Computed values

O vacancy in the vicinity of the a-SiO$_2$/a-Al$_2$O$_3$ interface (1.7 Å into the amorphous SiO2 from interface 1, at a site bonded to 2 Si) was studied in HSE06 hybrid DFT (remark: one site in one model; a metastable level; this method missed its lab check), where its thermodynamic charge-state transition energy (+1/0) measured from the valence band top of amorphous Al$_2$O$_3$ equals 2.33 eV, its (+1/0) charge transition level below the CBM of amorphous Al$_2$O$_3$ equals 3.10 eV, its thermodynamic charge-state transition energy (+1/0) measured from the valence band top of amorphous SiO$_2$ equals 2.85 eV and its (+1/0) charge transition level below the CBM of amorphous SiO$_2$ equals 4.62 eV.